First-principles data

Calculations on Cu2FeAlO5 [P-1, No. 2] with r2SCAN+U yield a largest atomic moment of 3.76 μB, a magnetisation of 0.00 T and a lead of parallel spins over the best other order of -80 meV per magnetic atom.